Computed values

Compound; Symmetry; Case; experimental value; Theory; Remark; Result
Cs4NbInP4; P2_12_12, no. 18; temperature: 900, bands: hse06, carriers: holes, doping: 19; -; r²SCAN's bands fitted to HSE06's (with spin-orbit coupling); -; input bandgap (HSE06+SOC) 1.69 eV
platinum dioxide; Fd-3m, no. 227; -; -; DFT (r2SCAN); -; computed minimum vertical gap between the valence and conduction bands 2.23 eV
CsSnBi; Pnma, no. 62; -; -; DFT (r2SCAN); -; "density 5.29 g/cc; decomposition energy ΔE_d (compound minus competing phases) 7 meV per atom; E_coh per atom 2.44 eV/atom"
Os2GeSi2; Pbcn; -; -; hybrid DFT (HSE06); -; computed minimum vertical gap between the valence and conduction bands 1.42 eV
rhombohedral BiAlO3; R3c; -; -; HSE06 with spin-orbit coupling; -; "fraction of the CBM spin texture along a single axis (HSE06) 53 %; conduction-band-edge spin splitting calculated with HSE06 39 meV; HSE06+SOC band gap 3.69 eV; valence-band-edge spin splitting calculated with HSE06 36 meV; CBM k-linear spin-splitting strength (HSE06+SOC) 0.53 eV Å; HSE06-calculated overall uniaxial share of spin polarisation at the conduction band edge 46 %"
Ta3B2(301) surface; P4/mbm, no. 127; -; -; DFT (r2SCAN); -; workfunction 4.2 eV
Na4Pd2O; P4/nmm; -; -; DFT (PBEsol); -; intrinsic resistivity at 300 K 11 μΩ·cm
Li6Zn2In4Ga8Se12S5; P-3m1, no. 164; -; -; an independent-particle absorption spectrum (r²SCAN, shifted to HSE06's gap); -; "computed energy of the absorption threshold above the fundamental gap 0.44 eV; Δn at 589 nm 0.033; refractive index n (λ = 589 nm) 2.78"
orthorhombic germanium selenide; -; -; refractive index = 4.25 (at 589 nm); HSE06, on the structure from r²SCAN+rVV10, of the electrons alone, at long wavelengths; -; "birefringence at the HSE06 level 0.215; index of refraction calculated with HSE06 3.506"
Rb2Te2; Pbam, no. 55; gap: HSE06, wavelength: 589, thickness: 500; -; an independent-particle absorption spectrum with spin-orbit coupling (r²SCAN, with HSE06's shift); -; "computed optical absorption edge minus bandgap (with SOC) 0.31 eV; n(589 nm) with SOC 2.26; birefringence Δn at 589 nm including spin-orbit coupling 0.392"
Mg3Nb2O8; P2/c; -; -; PBE0; -; "ion-clamped dielectric constant 3.68; frequency of the lowest-lying optic mode at the zone centre 57 cm⁻¹; highest zone-centre vibrational frequency including the LO shift 846 cm⁻¹"
Mg2Ga2SeS4; P-3m1; -; -; r²SCAN+rVV10; -; magnetic moment 0.0 Bohr magnetons per atom
Ag2MgGeTe4; Pc, no. 7; -; -; r²SCAN+rVV10; -; LTC in the direction of easiest heat flow at 300 K from the phonon Boltzmann equation at the r2SCAN level 0.72 W/m-K
SrCuScTe3; Cmcm, no. 63; temperature: 600, bands: hse06, carriers: electrons, doping: 19; -; phonons at Γ and the response to a field (r²SCAN+rVV10); -; "static relative permittivity supplied to AMSET 20.0; ħω_po 22 meV"
Ni4MnO5; I4/m, no. 87; -; -; r²SCAN+U; -; computed E_g 2.3 eV
Cu37Ga9Si6(0001) surface; P3, no. 143; -; -; DFT (r2SCAN); -; γ_surf 1.2 J/m2
HgIn2Se2; P-6m2; -; -; DFT (r2SCAN); -; magnetic moment 0.0 Bohr magnetons per atom
Cu3Ge2; Pnma, no. 62; -; -; DFT (r2SCAN); -; magnetic moment 0.0 Bohr magnetons per atom
Sb2OSe2; C2/m, no. 12; -; -; r²SCAN, on the structure from HSE06+D3; -; optical relative permittivity at the r²SCAN level 11.45
Tl5Fe8Te10; I4/m, no. 87; -; -; DFT (r2SCAN); -; "density 7.12 g/cc; decomposition energy ΔE_d (compound minus competing phases) 7 meV per atom; E_coh per atom 3.26 eV/atom; total density of states (TDOS) at E_F 0.30 per eV per atom"
AlB2-type lutetium diboride; -; -; -; G0W0 from r²SCAN; -; "excited-electron lifetime at 2 eV from one-shot GW 5.5 fs; inelastic mean free path of electrons at 2 eV from one-shot GW 5.5 nm; inelastic mean free path of electrons at 5 eV from one-shot GW 2.5 nm; τ_h at 2 eV (G₀W₀) 7.2 fs; hole IMFP at 2 eV (G0W0) 3.3 nm"
SrPb4Se5; I4/m; temperature: 600, bands: hse06, doping: 19; -; Boltzmann transport at a constant relaxation time (r²SCAN's bands fitted to HSE06's, with spin-orbit coupling); -; "Seebeck coefficient at 600 K and an electron concentration of 10¹⁹ cm⁻³ in the constant relaxation time approximation -352 uV/K; electron conductivity effective mass at 600 K and a carrier concentration of 10¹⁹ cm⁻³ 0.26 m_0; N_v*K* (n-type, 10¹⁹ cm⁻³, 600 K) 5.1; maximum n-type power factor at 600 K (τ = 10 fs) 28.6 μW/(cm K²); peak thermoelectric power factor (PF) for electrons along the most favorable axis at 600 K with a constant relaxation time of 10 fs 45.7 μW/(cm K²); n-type PF_best/PF_worst at 600 K and the optimal doping for the best axis 2.3"
Lu3BiMo2O12(100) surface; P-1, no. 2; -; -; r²SCAN+U; -; γ_surf 0.8 J/m2
TlFeOF2; P4/mmm, no. 123; carriers: holes; -; HSE06 with spin-orbit coupling where it matters, at 300 K; without spin-orbit coupling; valence-band DOS effective mass m_d* from HSE06 3.60 m_0